DFT results

wurtzite aluminum nitride, Ti-on-Al substitution paired with a H interstitial defect ($\mathrm{Ti_{Al}}$–$\mathrm{H_{i}}$), charge -1, spin 1/2, about Cs symmetry, nucleus: N with 3 Al at 1.85 to 1.87 Å and 1 Ti at 2.09 Å, 2.09 Å from the atom with the most spin by HSE06 => principal ¹⁴N hyperfine value (smallest in size) -0.62 MHz, principal ¹⁴N hyperfine value (middle in size) -3.42 MHz, principal ¹⁴N hyperfine value (largest in size) -3.93 MHz, core-polarization part of the isotropic ¹⁴N hyperfine coupling -0.20 MHz